Simulation summary

| formula | symmetry | method | remark | highest Γ-point phonon frequency [cm-1] |
|---|---|---|---|---|
| WRu5 | P-62m | MACE-MPA-0 (machine-learned potential) | without LO-TO splitting | 194 |
| Au8AgIn2 | Immm | PBEsol | without LO-TO splitting | 154 |
| Sr2AuCu | P2_1/m | PET-MAD-S 1.6 (machine-learned potential) | without LO-TO splitting | 134 |
| V3Ni2 | I4/mmm | PBEsol | without LO-TO splitting | 313 |
| Pd3CuGa2 | Ibam | MACE-MPA-0 (machine-learned potential) | without LO-TO splitting | 271 |
| Ga3Al2As4Sb | Cm | PET-OMAD-S (machine-learned potential) | without LO-TO splitting | 352 |
| Na2CdTiO4 | I-4 | PBEsol | without LO-TO splitting | 732 |
| Ti4VGa5 | P4/mmm | SevenNet-0 (machine-learned potential) | without LO-TO splitting | 226 |